First-principles data

WRuCoAl [Pmmm, #47]
functional: LDA
remark: without LO-TO splitting
highest zone-center phonon frequency: 378 cm⁻¹

HfZrCdC [Amm2, #38], +1.12% shear deformation between [100] and [010]
functional: SevenNet-0 (machine-learned potential)
energy relative to the unstrained cell: 0.281 meV/atom
shear stress: 0.456 GPa

MgBeZn2S4 [I-42m, #121]
functional: HSE06+BSE
reflectance at 589 nm: 17.16 %
refractive index at 589 nm: 2.414

Pt2Ag [I4/mmm]
functional: EAM (force field)
elastic constant C44: 57.75 GPa
Poisson's ratio (Hill average): 0.371
longitudinal speed of sound in a polycrystal: 3.727 km/s
transverse speed of sound in a polycrystal: 1.686 km/s
elastic Debye temperature: 227.8 K

AlZn2SbO6 [R3], on the lattice of ScZn2SbO6
functional: TASK
hole mass (harmonic mean over directions): 2.534 m_e

HfNi4Au [F-43m, #216]
functional: HISS+SOC
density of states within about 0.2 eV of the Fermi level: 0.418 states/eV per atom

CuGaSi2O6 [R3, #146], biaxial ε∥ = -1%, (0001) plane
functional: r2SCAN
remark: doubtful: two programs disagree under PBEsol
hole mass (harmonic mean over directions): 5.001 m_e

Cd4OS3 [Pmn21]
functional: HSE06
formation energy: -0.80 eV per atom

Sr4As2ClBr [P-1, #2]
functional: revTPSS
calculated smallest direct gap: 0.684 eV

AlBrI2 [P-1], at 4 GPa
functional: LDA
calculated band gap: 2.37 eV

FeIr4Al3 [P4/mmm, #123]
functional: MACE-MPA-0 (machine-learned potential)
elastic constant C44: 129.7 GPa
Poisson's ratio (Hill average): 0.336
longitudinal speed of sound in a polycrystal: 5.338 km/s
transverse speed of sound in a polycrystal: 2.651 km/s
elastic Debye temperature: 369.7 K

FeCo4Pt [P6/mmm, #191]
functional: PET-OMat-S (machine-learned potential)
bulk modulus: 180 GPa